## monolayer of GaInS3 adopting the α-In2Se3 structure, layer sequence S–In–S–Ga–S from top to bottom, polar phase with the 4-coordinated metal on the bottom, coherent switching at fixed cell from the state with the 4-fold metal below and 6-fold above, s: path length over all atoms
r²SCAN+rVV10 results
remark: not checked against measurements
electrostatic potential difference at s = 4.26 Å (top vacuum minus bottom vacuum): 1.37 V